First-principles data

PBEsol+D3(BJ) run on SrMgZnIn2 (space group I-4m2) finished: average volume per atom = 24 A^3/atom